First-principles data

r2SCAN meta-GGA run on Ru3Be (Cmcm, #63) finished: volume = 12.0 Å³ per atom
r2SCAN meta-GGA run on NH4Cl3 (R3m, #160) finished: density = 1.84 g/cm³, energy above competing phases = 46 meV/atom, cohesive energy = 2.76 eV/atom